Relaxed structures from a DFT study of interstitial Na in Al7BN8 (Cm)

They can include metastable forms and reference structures, such as a clean host or a free molecule. Learned potentials proposed many of the starting structures, and made any amorphous part.

A periodic cell (Al42B6N48Na, charge -3), relaxed in r2SCAN with forces of up to 0.29 eV/Å left:
97
Lattice="9.7657 0 0.0055 4.8829 -9.1373 0.0027 -0.0177 0 -10.5579" pbc="T T T"
N 12.848 -6.15 -10.477
Al 4.971 -6.09 -10.537
Al 9.751 -6.102 -10.524
N 7.958 -3.05 -10.508
Al 9.835 -3.061 -10.501
Al 4.827 -3.046 -10.545
Al 4.985 -0.026 -10.544
Al 12.274 -7.787 -9.801
N 5.58 -7.639 -9.758
Al 7.423 -7.637 -9.74
Al 2.459 -1.509 -9.657
N 10.401 -7.616 -9.604
N 10.324 -4.604 -9.576
Al 12.209 -4.624 -9.569
N 5.441 -4.55 -9.613
Al 7.322 -4.54 -9.609
N 5.478 -1.551 -9.613
Al 7.366 -1.537 -9.623
N 10.332 -1.498 -9.643
N 13.143 -8.459 -8.316
Al 5.109 -7.822 -8.006
N 7.912 -7.711 -7.886
Al 9.719 -1.482 -7.885
Al 9.817 -7.608 -7.82
N 3.004 -4.601 -7.755
Al 4.895 -4.596 -7.829
N 7.819 -4.522 -7.758
Al 9.729 -4.507 -7.808
N 7.824 -1.888 -7.773
Al 4.904 -1.534 -7.834
N 3.012 -1.431 -7.82
Na 12.656 -6.787 -7.271
N 5.405 -6.215 -7.035
Al 7.307 -6.176 -6.957
N 5.647 -3.091 -6.982
B 7.283 -3.143 -6.987
N 10.302 -2.959 -7.008
Al 7.364 -0.268 -7.024
N 0.881 -0.073 -7.023
B 2.469 -0.089 -7.035
N 5.54 0 -6.97
N 10.506 -5.981 -6.918
Al 2.392 -3.035 -6.809
B 11.858 -5.117 -6.404
N 7.855 -9.108 -5.587
N 7.829 -3.079 -5.376
N 12.9 -9.124 -5.309
Al 9.731 -3.033 -5.257
Al 0.157 -0.002 -5.276
Al 9.704 -9.13 -5.205
Al 4.87 -6.099 -5.228
N 7.924 -6.143 -5.213
Al 9.79 -6.053 -5.179
N 12.75 -6.022 -5.232
Al 4.999 -3.018 -5.211
N 3.177 -2.849 -5.124
N 10.368 -7.597 -4.352
Al 12.239 -7.625 -4.351
Al 2.376 -4.398 -4.413
Al 7.392 -1.499 -4.37
Al 7.419 -7.73 -4.259
N 5.497 -7.606 -4.349
N 5.483 -4.587 -4.342
Al 7.358 -4.619 -4.319
N 5.546 -1.486 -4.347
N 10.383 -1.536 -4.348
N 10.227 -4.511 -4.246
Al 2.558 -1.346 -4.226
Al 9.724 -7.669 -2.586
Al 4.969 -7.624 -2.575
Al 4.881 -4.525 -2.574
Al 4.829 -1.47 -2.602
Al 9.867 -1.538 -2.57
N 7.936 -1.424 -2.562
N 12.804 -7.76 -2.533
N 7.857 -4.64 -2.467
Al 9.761 -4.602 -2.491
N 2.973 -4.48 -2.494
N 7.843 -7.274 -2.395
N 2.949 -1.856 -2.366
Al 2.563 -0.007 -1.878
B 7.349 -0.054 -1.778
N 10.393 -6.141 -1.688
Al 12.235 -6.124 -1.705
N 5.637 -6.04 -1.723
B 7.314 -6.007 -1.685
B 2.425 -3.128 -1.669
N 10.528 -3.092 -1.671
N 5.49 -3.003 -1.711
Al 7.332 -3.005 -1.691
N 0.683 -0.008 -1.746
N 5.717 -0.01 -1.727
N 7.873 -0.099 -0.303
N 7.877 -6.031 -0.082
N 2.951 -3.111 -0.042
N 3.147 -0.027 -0.039
Al 9.77 -0.012 -0.039

A periodic cell (Al42B6N48Na, charge -2, atomic moments summing to 0.4 μB), relaxed in r2SCAN with forces of up to 0.21 eV/Å left:
97
Lattice="9.7657 0 0.0055 4.8829 -9.1373 0.0027 -0.0177 0 -10.5579" pbc="T T T"
Al 4.982 -6.097 -10.537
Al 9.757 -6.1 -10.52
N 12.857 -6.148 -10.483
N 7.969 -3.058 -10.517
Al 9.847 -3.054 -10.501
Al 4.831 -3.049 -10.541
Al 4.986 -0.027 -10.535
Al 12.274 -7.784 -9.802
N 5.588 -7.641 -9.749
Al 7.426 -7.638 -9.708
N 10.4 -7.614 -9.604
N 5.446 -4.553 -9.621
N 10.328 -4.601 -9.583
Al 12.212 -4.617 -9.583
Al 7.328 -4.548 -9.621
N 5.476 -1.554 -9.614
Al 2.458 -1.508 -9.626
Al 7.365 -1.548 -9.627
N 10.334 -1.495 -9.633
N 13.157 -8.463 -8.322
Al 5.117 -7.821 -7.996
Al 9.716 -1.479 -7.879
N 7.913 -7.721 -7.848
Al 9.82 -7.602 -7.82
N 3.004 -4.599 -7.77
Al 4.895 -4.595 -7.837
N 7.821 -4.522 -7.769
Al 9.731 -4.503 -7.814
N 7.821 -1.889 -7.777
Al 4.907 -1.539 -7.834
N 3.014 -1.423 -7.784
Na 12.664 -6.782 -7.291
N 10.427 -9.136 -6.979
N 5.403 -6.21 -7.035
Al 7.303 -6.161 -6.964
N 5.648 -3.092 -6.984
B 7.279 -3.141 -6.997
N 10.298 -2.957 -7.005
Al 7.368 -0.267 -7.034
N 0.888 -0.071 -7
B 2.468 -0.089 -6.996
N 10.505 -5.984 -6.924
Al 2.387 -3.05 -6.818
B 11.846 -5.124 -6.417
N 7.867 -9.108 -5.496
N 7.819 -3.074 -5.376
N 12.89 -9.124 -5.31
Al 9.719 -3.034 -5.261
Al 0.138 0 -5.271
Al 9.736 -9.127 -5.235
Al 4.859 -6.093 -5.235
N 7.923 -6.122 -5.223
Al 9.791 -6.05 -5.185
N 12.742 -6.032 -5.239
Al 4.997 -3.022 -5.217
N 3.175 -2.872 -5.135
Al 12.234 -7.625 -4.356
Al 2.372 -4.413 -4.427
Al 7.382 -1.498 -4.377
Al 7.383 -7.661 -4.298
N 5.486 -7.602 -4.347
N 10.355 -7.604 -4.348
N 5.482 -4.586 -4.343
Al 7.355 -4.608 -4.323
N 10.227 -4.51 -4.25
N 5.528 -1.478 -4.344
N 10.372 -1.535 -4.343
Al 2.52 -1.411 -4.262
Al 4.947 -7.628 -2.574
Al 9.776 -7.631 -2.57
Al 4.89 -4.537 -2.577
Al 4.879 -1.506 -2.587
Al 9.842 -1.531 -2.568
N 7.919 -1.429 -2.566
N 12.79 -7.756 -2.535
N 7.866 -4.674 -2.47
Al 9.773 -4.589 -2.494
N 2.979 -4.448 -2.499
N 7.874 -7.362 -2.435
N 2.982 -1.769 -2.406
B 7.337 -0.056 -1.778
Al 2.521 -0.005 -1.78
N 5.653 -6.062 -1.73
N 10.405 -6.12 -1.683
Al 12.246 -6.103 -1.704
B 7.319 -6.043 -1.696
B 2.431 -3.094 -1.682
N 10.543 -3.067 -1.681
N 5.5 -3.024 -1.706
Al 7.341 -3.028 -1.691
N 0.662 -0.007 -1.734
N 5.691 -0.01 -1.736
N 7.857 -0.101 -0.306
N 7.882 -6.054 -0.098
N 2.953 -3.089 -0.061
N 3.145 -0.028 -0.003
Al 9.753 -0.01 -0.016

A periodic cell (Al105B15N120Na, charge -3), relaxed in r2SCAN with forces of up to 0.12 eV/Å left:
241
Lattice="9.7746 -9.1373 5.2844 -9.7746 -9.1373 -5.2844 4.8652 -9.1373 -10.5552" pbc="T T T"
Al -4.856 -16.717 -13.154
Al 0.038 -22.827 -13.12
Al 0.005 -19.781 -13.097
N -1.904 -19.66 -13.092
N -1.871 -16.852 -13.144
Al 0.038 -16.78 -13.116
Al 0.04 -13.729 -13.117
N 0.816 -21.318 -12.272
B -2.45 -18.264 -12.339
N -4.256 -15.227 -12.273
N 0.813 -15.244 -12.277
N 0.625 -18.278 -12.228
Al -2.411 -15.286 -12.23
N -1.968 -18.217 -10.878
N 2.992 -21.306 -10.666
N 2.996 -15.23 -10.663
N -1.926 -12.213 -10.654
N 3.08 -24.362 -10.563
Al -0.033 -12.197 -10.56
Al 0.128 -21.265 -10.501
Al -0.095 -18.268 -10.473
N 3.153 -18.256 -10.521
N -1.774 -15.264 -10.501
Al -4.891 -15.234 -10.548
Al 0.096 -15.236 -10.522
Al 4.895 -15.231 -10.532
N 3.11 -12.184 -10.539
N 5.457 -25.899 -9.654
Al 2.478 -22.859 -9.651
Al 2.469 -13.678 -9.65
Al 2.459 -10.696 -9.653
N 5.467 -10.625 -9.658
N 5.468 -22.823 -9.632
N 0.676 -19.753 -9.618
N 5.524 -19.808 -9.626
Al 2.51 -19.745 -9.623
Al -2.347 -16.833 -9.558
Al 2.485 -16.775 -9.626
N -4.271 -16.716 -9.639
N 0.629 -16.747 -9.631
N 5.559 -16.73 -9.616
Al -2.407 -13.763 -9.622
N -4.295 -13.723 -9.629
N 0.597 -13.68 -9.639
N 5.473 -13.718 -9.609
N 0.576 -10.685 -9.644
N 8.295 -17.576 -8.319
Al 4.965 -19.782 -7.851
Al 9.801 -19.837 -7.865
Al -0.036 -19.73 -7.884
Al -0.034 -16.795 -7.879
Al -4.828 -13.67 -7.851
Al 0.048 -13.72 -7.86
Al -4.827 -10.655 -7.862
Al 0.054 -10.636 -7.86
Al 4.893 -10.599 -7.888
N 3.016 -22.959 -7.805
Al 4.928 -22.858 -7.849
N 7.9 -22.801 -7.779
N 7.9 -20.166 -7.764
N 3.07 -19.661 -7.784
N 3.082 -16.847 -7.792
Al 4.99 -16.716 -7.833
N -1.859 -13.743 -7.793
N 7.917 -13.66 -7.784
N 2.981 -13.55 -7.804
Al 4.882 -13.598 -7.837
N -6.741 -10.778 -7.809
N 2.976 -10.75 -7.826
N -1.864 -10.503 -7.8
N 3.002 -7.466 -7.821
N -1.913 -16.4 -7.685
Na 7.818 -15.839 -7.363
N 10.303 -15.329 -7.051
N 5.646 -9.096 -7.058
B 7.337 -21.411 -7.011
N 0.631 -21.286 -7.012
Al 2.468 -21.299 -6.989
N 5.679 -21.343 -7.009
N 10.418 -21.346 -6.991
Al 7.419 -18.527 -7.037
N 10.673 -18.38 -6.977
N 0.879 -18.26 -6.997
B 2.46 -18.265 -6.987
N 5.589 -18.255 -6.993
N -4.104 -15.171 -7.003
B -2.435 -15.152 -6.974
N 0.638 -15.243 -7.015
Al 2.472 -15.222 -6.987
B -7.325 -12.192 -6.994
N -4.244 -12.153 -6.984
N 0.784 -12.17 -7.015
B 2.409 -12.17 -6.999
Al -2.4 -12.141 -6.973
N 5.432 -12.066 -7.008
N -4.085 -9.127 -7.012
B -2.442 -9.118 -7.006
N 0.633 -9.117 -6.996
Al 2.476 -9.111 -6.992
N 5.64 -15.09 -6.94
Al 7.289 -12.129 -6.808
B 6.974 -14.224 -6.42
N 3.002 -18.263 -5.381
N 12.752 -18.287 -5.396
N -1.884 -15.147 -5.369
N -6.806 -12.189 -5.411
N 2.938 -12.165 -5.418
N -1.921 -9.129 -5.391
N 2.971 -6.078 -5.413
N 3.126 -21.315 -5.259
Al 5.006 -21.321 -5.256
Al 0.139 -18.279 -5.278
Al 4.895 -18.253 -5.276
N 8.003 -18.263 -5.292
Al 9.884 -18.274 -5.266
Al 0.002 -15.205 -5.294
N 7.863 -15.155 -5.251
Al 9.74 -15.209 -5.258
Al -4.906 -12.172 -5.267
Al 0.107 -12.167 -5.255
Al 4.851 -12.135 -5.268
N -6.657 -9.142 -5.266
Al -0.022 -9.122 -5.277
N 3.128 -9.121 -5.276
Al 5.035 -9.12 -5.268
Al 0.113 -6.079 -5.267
N 3.075 -15.216 -5.243
Al 4.939 -15.163 -5.195
N -1.771 -12.15 -5.24
Al -4.779 -9.137 -5.248
N 8.084 -11.965 -5.132
Al -2.303 -16.769 -4.464
N 0.625 -19.824 -4.363
Al 2.499 -19.823 -4.371
N 5.497 -19.762 -4.358
Al 7.38 -19.77 -4.363
Al 7.36 -16.75 -4.363
N 0.596 -16.72 -4.365
Al 2.473 -16.716 -4.362
N 5.478 -16.744 -4.355
N 10.364 -16.729 -4.361
Al 12.243 -16.718 -4.376
Al 2.483 -13.712 -4.353
N 10.389 -13.716 -4.369
Al 7.274 -13.506 -4.423
N 5.51 -10.655 -4.359
Al -7.291 -10.638 -4.354
N 0.597 -10.617 -4.364
Al 2.484 -10.616 -4.396
Al -7.296 -7.638 -4.389
Al -2.402 -7.582 -4.357
N 0.61 -7.625 -4.364
Al 2.502 -7.632 -4.378
N 0.613 -4.542 -4.356
Al 2.491 -4.533 -4.369
N -4.284 -13.663 -4.344
N 0.599 -13.707 -4.349
Al -2.4 -13.645 -4.347
N 5.354 -13.621 -4.267
N -4.296 -10.677 -4.335
Al -2.415 -10.672 -4.346
N -4.279 -7.599 -4.345
Al 7.444 -10.475 -4.234
N -1.857 -16.856 -2.567
Al 0.048 -16.754 -2.593
Al 4.937 -16.733 -2.572
Al 9.82 -16.745 -2.579
Al 0.052 -13.688 -2.574
Al 9.786 -13.655 -2.597
Al 0.06 -10.665 -2.583
Al 4.988 -10.658 -2.588
N 3.039 -10.57 -2.582
N 3.054 -7.723 -2.551
Al 0.08 -7.604 -2.58
Al 4.994 -7.613 -2.578
Al 0.08 -4.59 -2.577
N 7.901 -16.887 -2.515
N 3.021 -16.623 -2.522
N 2.987 -13.847 -2.492
Al 4.901 -13.714 -2.511
N -1.873 -13.573 -2.501
N 7.877 -13.599 -2.515
N -1.852 -10.774 -2.511
N -1.841 -7.495 -2.513
N -1.837 -4.721 -2.504
N 3.029 -4.435 -2.512
N 7.855 -10.975 -2.367
Al 7.462 -9.133 -1.872
B 2.483 -9.197 -1.783
N 0.817 -9.142 -1.756
N 0.651 -18.267 -1.732
Al 2.491 -18.272 -1.708
Al -2.443 -15.247 -1.737
N 0.796 -15.228 -1.74
B 2.431 -15.212 -1.718
N 5.519 -15.24 -1.69
Al 7.364 -15.222 -1.712
N 10.566 -15.204 -1.744
B 12.201 -15.202 -1.729
B -2.436 -12.172 -1.703
N 0.651 -12.175 -1.715
Al 2.495 -12.178 -1.699
N 5.656 -12.207 -1.69
B 7.327 -12.235 -1.692
Al -2.402 -9.135 -1.676
N 5.579 -9.139 -1.749
B -2.419 -6.103 -1.706
N 0.679 -6.096 -1.701
Al 2.527 -6.099 -1.689
Al -2.383 -3.065 -1.716
N 0.819 -3.049 -1.735
N 3.008 -9.231 -0.32
N 2.966 -15.232 -0.128
Al 0.002 -18.268 -0.014
Al 0.099 -15.22 0.005
Al 4.867 -15.243 0.024
N 8.009 -15.238 0.027
Al 0.019 -12.169 0.011
N 3.127 -12.205 0.034
Al 5.007 -12.199 0.046
N 7.861 -12.227 -0.035
Al 9.752 -12.18 -0.005
N 8.054 -9.152 -0.043
Al 0.153 -9.134 0.021
Al 4.919 -9.148 -0.041
Al 5.036 -6.083 0.034
Al 0.123 -3.043 0.021
N 3.141 -6.123 0.078
Al 2.568 -7.774 0.746
N 5.632 -7.642 0.8
N 5.487 -13.752 0.948
Al 7.373 -13.758 0.944
Al 2.489 -13.694 0.93
Al 2.554 -10.681 0.922
N 5.499 -10.64 0.924
Al 7.393 -10.623 0.882
Al 2.492 -4.586 0.95
Al 5.169 -7.835 2.554
Al 9.86 -10.654 2.692
N 7.954 -10.555 2.758
B 7.367 -9.239 3.601

A periodic cell (Al105B15N120Na, charge -2, atomic moments summing to 0.4 μB), relaxed in r2SCAN with forces of up to 0.13 eV/Å left:
241
Lattice="9.7746 -9.1373 5.2844 -9.7746 -9.1373 -5.2844 4.8652 -9.1373 -10.5552" pbc="T T T"
Al 0.037 -22.837 -13.131
Al 0.005 -19.788 -13.104
N -1.905 -19.654 -13.065
N -1.873 -16.871 -13.114
Al 0.039 -16.779 -13.123
Al -4.855 -16.722 -13.149
Al 0.04 -13.725 -13.125
N 0.81 -21.323 -12.278
B -2.452 -18.271 -12.309
N -4.26 -15.227 -12.274
N 0.808 -15.246 -12.283
N 0.628 -18.281 -12.244
Al -2.417 -15.276 -12.244
N -1.949 -18.223 -10.784
N 2.978 -21.307 -10.668
N 2.985 -15.232 -10.667
N -1.928 -12.209 -10.655
N 3.079 -24.366 -10.564
Al -4.907 -15.227 -10.555
Al -0.034 -12.198 -10.562
Al 0.13 -21.276 -10.509
Al 4.873 -21.309 -10.546
Al -0.06 -18.269 -10.508
N 3.14 -18.259 -10.527
N -1.773 -15.242 -10.518
Al 0.1 -15.232 -10.53
Al 4.886 -15.233 -10.535
N 3.11 -12.185 -10.539
Al 2.475 -22.865 -9.654
Al 2.468 -13.677 -9.651
Al 2.458 -10.696 -9.654
N 5.468 -10.628 -9.65
N 5.457 -25.903 -9.646
N 5.464 -22.823 -9.635
N 5.513 -19.81 -9.629
N 0.657 -19.75 -9.619
Al 2.504 -19.749 -9.627
Al -2.383 -16.759 -9.606
N 0.615 -16.757 -9.633
Al 2.484 -16.776 -9.631
N -4.282 -16.715 -9.642
N 5.548 -16.733 -9.62
N -4.298 -13.726 -9.632
Al -2.412 -13.75 -9.631
N 0.595 -13.683 -9.641
N 5.469 -13.725 -9.611
N 0.575 -10.689 -9.646
N 8.29 -17.586 -8.331
Al 4.925 -22.859 -7.853
Al 0.011 -19.763 -7.87
Al 4.957 -19.784 -7.854
Al 9.794 -19.838 -7.866
Al 0.013 -16.767 -7.868
Al -4.827 -13.68 -7.854
Al 0.05 -13.717 -7.863
Al -4.827 -10.662 -7.862
Al 0.049 -10.637 -7.864
Al 4.894 -10.602 -7.882
N 3.011 -22.964 -7.808
N 7.899 -22.801 -7.788
N 7.891 -20.168 -7.767
N 3.056 -19.663 -7.785
N 3.07 -16.851 -7.795
Al 4.983 -16.721 -7.837
N -1.861 -13.785 -7.799
N 7.915 -13.669 -7.797
N 2.978 -13.553 -7.804
Al 4.879 -13.605 -7.841
N -6.741 -10.779 -7.806
N 2.977 -10.75 -7.825
N -1.868 -10.516 -7.804
N 3.003 -7.472 -7.82
N -1.892 -16.489 -7.734
Na 7.821 -15.849 -7.365
N 10.299 -15.335 -7.053
B 7.331 -21.409 -7.016
N 0.635 -21.301 -7.007
Al 2.474 -21.31 -6.986
N 5.671 -21.343 -7.011
N 10.415 -21.346 -6.993
Al 7.411 -18.529 -7.04
N 10.67 -18.382 -6.98
N 0.858 -18.263 -7.002
B 2.456 -18.267 -6.987
N 5.58 -18.258 -6.997
N -4.09 -15.196 -7.017
B -2.434 -15.191 -6.995
N 0.643 -15.235 -7.01
Al 2.479 -15.219 -6.984
B -7.327 -12.19 -6.992
N -4.244 -12.164 -6.988
Al -2.401 -12.162 -6.981
N 0.78 -12.172 -7.018
B 2.406 -12.171 -7.002
N 5.427 -12.073 -7.006
N -4.088 -9.13 -7.013
B -2.45 -9.122 -7.005
N 0.627 -9.121 -6.998
Al 2.468 -9.114 -6.994
N 5.657 -9.101 -7.036
N 5.634 -15.099 -6.943
Al 7.283 -12.152 -6.822
B 6.959 -14.239 -6.429
N 2.989 -18.265 -5.388
N 12.752 -18.287 -5.395
N -1.883 -15.173 -5.398
N -6.808 -12.19 -5.408
N 2.929 -12.168 -5.419
N -1.93 -9.133 -5.396
N 2.961 -6.08 -5.414
N 3.123 -21.319 -5.257
Al 5.002 -21.322 -5.256
Al 0.14 -18.282 -5.268
Al 4.887 -18.256 -5.28
N 8 -18.265 -5.298
Al 9.883 -18.277 -5.267
Al 0.004 -15.208 -5.289
N 7.858 -15.166 -5.253
Al 9.737 -15.217 -5.261
Al -4.909 -12.18 -5.271
Al 0.101 -12.172 -5.259
Al 4.837 -12.145 -5.271
N -6.658 -9.144 -5.257
Al -0.032 -9.125 -5.282
N 3.117 -9.125 -5.274
Al 5.01 -9.122 -5.265
Al 0.107 -6.081 -5.271
N 3.071 -15.216 -5.24
Al 4.933 -15.17 -5.195
N -1.776 -12.162 -5.248
N 8.084 -11.998 -5.152
Al -4.781 -9.14 -5.25
N 0.623 -19.827 -4.361
Al 2.498 -19.827 -4.368
N 5.491 -19.762 -4.36
Al 7.375 -19.768 -4.366
Al -2.307 -16.769 -4.446
Al 7.355 -16.758 -4.364
N 0.594 -16.723 -4.363
Al 2.472 -16.716 -4.359
N 5.471 -16.749 -4.357
N 10.362 -16.732 -4.363
Al 12.241 -16.722 -4.376
N -4.283 -13.675 -4.355
Al -2.401 -13.661 -4.362
N 10.384 -13.72 -4.37
Al 7.267 -13.528 -4.435
Al -2.42 -10.681 -4.353
N 5.501 -10.658 -4.359
N 0.585 -10.621 -4.367
Al 2.468 -10.62 -4.398
Al -7.297 -7.644 -4.377
Al -2.407 -7.581 -4.365
N 0.599 -7.628 -4.367
Al 2.487 -7.633 -4.381
N 0.606 -4.544 -4.357
Al 2.485 -4.535 -4.366
N 0.593 -13.71 -4.349
Al 2.477 -13.715 -4.349
N 5.35 -13.625 -4.27
N -4.302 -10.684 -4.339
Al -7.291 -10.637 -4.344
Al 7.407 -10.55 -4.279
N -4.285 -7.597 -4.349
N -1.856 -16.86 -2.563
Al 0.05 -16.757 -2.588
Al 4.937 -16.733 -2.572
Al 9.815 -16.749 -2.583
Al 0.045 -13.693 -2.573
Al 9.786 -13.664 -2.6
Al 0.052 -10.67 -2.587
Al 4.962 -10.658 -2.588
N 3.028 -10.573 -2.585
N 3.042 -7.724 -2.555
Al 0.073 -7.604 -2.583
Al 4.968 -7.618 -2.582
Al 0.075 -4.589 -2.576
N 7.897 -16.885 -2.518
N 3.021 -16.625 -2.519
N 2.985 -13.845 -2.49
Al 4.9 -13.709 -2.514
N -1.879 -13.583 -2.511
N 7.873 -13.57 -2.52
N -1.86 -10.782 -2.517
N -1.847 -7.494 -2.52
N -1.841 -4.718 -2.513
N 3.03 -4.44 -2.512
N 7.879 -10.895 -2.416
B 2.468 -9.199 -1.785
N 0.805 -9.146 -1.759
Al 7.421 -9.135 -1.779
N 0.65 -18.269 -1.729
Al 2.491 -18.273 -1.701
Al -2.446 -15.251 -1.735
N 0.795 -15.229 -1.737
B 2.427 -15.213 -1.714
N 5.518 -15.234 -1.694
Al 7.361 -15.211 -1.719
N 10.561 -15.208 -1.749
B 12.197 -15.206 -1.731
B -2.444 -12.176 -1.711
N 0.642 -12.178 -1.716
Al 2.484 -12.181 -1.7
N 5.668 -12.19 -1.702
B 7.326 -12.211 -1.71
Al -2.398 -9.138 -1.689
N 5.561 -9.141 -1.745
B -2.425 -6.105 -1.715
N 0.67 -6.098 -1.703
Al 2.516 -6.099 -1.693
Al -2.386 -3.067 -1.714
N 0.819 -3.051 -1.733
N 2.994 -9.232 -0.324
N 2.962 -15.235 -0.121
N 7.86 -12.21 -0.067
Al 0.002 -18.272 -0.01
Al 0.097 -15.224 0.009
Al 4.863 -15.24 0.02
N 8.004 -15.234 0.019
N 3.125 -12.204 0.027
Al 5.005 -12.196 0.038
Al 9.753 -12.182 -0.001
N 8.052 -9.155 -0.015
Al 0.143 -9.137 0.018
Al 4.897 -9.15 -0.029
Al 5.035 -6.092 0.024
Al 0.124 -3.045 0.023
N 3.14 -6.129 0.069
Al 2.556 -7.773 0.742
N 5.629 -7.646 0.798
Al 7.373 -13.751 0.93
Al 2.484 -13.692 0.924
N 5.489 -13.747 0.939
Al 2.543 -10.685 0.919
N 5.495 -10.642 0.923
Al 7.386 -10.629 0.897
Al 2.489 -4.592 0.941
Al 5.163 -7.84 2.553
Al 9.86 -10.657 2.697
N 7.953 -10.559 2.758
B 7.364 -9.24 3.596

A periodic cell (Al42B6N48Na, charge -2, net moment 1 μB), relaxed in HSE06 with forces of up to 0.14 eV/Å left:
97
Lattice="9.7657 0 0.0055 4.8829 -9.1373 0.0027 -0.0177 0 -10.5579" pbc="T T T"
Al 4.983 -6.097 -10.537
Al 9.756 -6.1 -10.519
N 12.857 -6.147 -10.482
Al 4.829 -3.051 -10.542
N 7.971 -3.06 -10.518
Al 9.851 -3.057 -10.502
Al 4.989 -0.027 -10.538
Al 12.275 -7.785 -9.806
N 5.588 -7.644 -9.754
Al 7.428 -7.64 -9.709
N 10.399 -7.615 -9.605
N 5.444 -4.553 -9.619
N 10.328 -4.602 -9.578
Al 12.213 -4.617 -9.581
Al 7.327 -4.547 -9.622
N 5.475 -1.557 -9.616
Al 7.363 -1.555 -9.63
Al 2.461 -1.505 -9.623
N 10.336 -1.497 -9.635
N 13.155 -8.466 -8.326
Al 5.117 -7.826 -8
Al 9.724 -1.485 -7.88
N 7.915 -7.717 -7.85
Al 9.821 -7.601 -7.822
N 3.002 -4.59 -7.763
Al 4.898 -4.596 -7.834
N 7.814 -4.517 -7.767
Al 9.725 -4.503 -7.811
N 7.825 -1.894 -7.777
Al 4.908 -1.537 -7.834
N 3.015 -1.409 -7.782
Na 12.659 -6.78 -7.297
N 10.428 -9.134 -6.982
N 5.399 -6.213 -7.035
Al 7.296 -6.161 -6.962
N 5.652 -3.09 -6.985
B 7.28 -3.138 -7.001
N 10.302 -2.96 -7.005
Al 7.368 -0.271 -7.037
N 0.893 -0.073 -7
B 2.469 -0.087 -6.994
N 10.5 -5.98 -6.919
Al 2.388 -3.041 -6.811
B 11.845 -5.128 -6.419
N 7.863 -9.108 -5.502
N 7.815 -3.074 -5.382
N 12.888 -9.123 -5.313
Al 9.716 -3.037 -5.264
Al 0.136 0 -5.272
Al 9.734 -9.126 -5.243
Al 4.856 -6.092 -5.236
N 7.916 -6.123 -5.223
Al 9.784 -6.048 -5.182
N 12.735 -6.025 -5.238
Al 5.002 -3.019 -5.216
N 3.178 -2.871 -5.132
Al 12.232 -7.627 -4.357
Al 2.37 -4.406 -4.42
Al 7.381 -1.494 -4.38
Al 7.378 -7.66 -4.298
N 5.48 -7.601 -4.347
N 10.349 -7.605 -4.348
N 5.48 -4.587 -4.343
Al 7.353 -4.609 -4.323
N 5.525 -1.472 -4.342
N 10.369 -1.538 -4.347
Al 2.517 -1.412 -4.26
N 10.226 -4.509 -4.249
Al 4.949 -7.631 -2.573
Al 9.78 -7.625 -2.566
Al 4.891 -4.54 -2.576
Al 4.886 -1.517 -2.583
Al 9.844 -1.53 -2.571
N 7.917 -1.425 -2.564
N 12.788 -7.761 -2.533
N 7.867 -4.681 -2.468
Al 9.778 -4.588 -2.491
N 2.98 -4.441 -2.488
N 7.875 -7.356 -2.432
N 2.985 -1.774 -2.401
B 7.339 -0.057 -1.779
Al 2.521 -0.005 -1.779
N 5.658 -6.065 -1.731
N 10.41 -6.118 -1.679
Al 12.25 -6.102 -1.701
B 7.322 -6.045 -1.699
B 2.436 -3.09 -1.68
N 10.549 -3.064 -1.681
N 5.506 -3.03 -1.704
Al 7.345 -3.031 -1.691
N 0.664 -0.01 -1.733
N 5.694 -0.012 -1.74
N 7.854 -0.104 -0.311
N 7.879 -6.055 -0.103
N 2.951 -3.088 -0.061
N 3.146 -0.029 -0.006
Al 9.752 -0.013 -0.018
